Simulation summary

formula; symmetry; theory; result; measured
TaInF6; R-3m; r2SCAN; "crystallographic density D_x 5.03 g/cm³; energy relative to the most stable decomposition products 6 meV atom⁻¹; cohesive energy (E_coh) 5.08 eV per atom"; -
BeTe; F-43m; HSE06; calculated band gap 2.69 eV; band gap = 2.8 eV
CuCl2; Pnnm; r2SCAN+rVV10; bulk elastic modulus 26 GPa; -
Mg3Ga6Al4Sn3P16; P-43n; the study of doping limits (r2SCAN, against HSE06's band edges); "p-type doping limit above the VBM 0.93 eV; upper limit of the Fermi level under n-type doping, measured down from the CBM 0.82 eV; doping limit (lesser of n-type and p-type) 0.82 eV"; -